Simulation summary

With DFT-r2SCAN, we obtain for tetragonal Ga2YSr (space group No. 123) an incompressibility of 47 GPa.
With DFT-r2SCAN, we obtain for TiIr7 (space group Fm-3m) an incompressibility of 348 GPa.
With r2SCAN+rVV10, we obtain for orthorhombic RhSr2As (space group No. 38) an incompressibility of 48 GPa.
With DFT-r2SCAN, we obtain for SrRh2Al10 (space group Cmcm) an incompressibility of 110 GPa.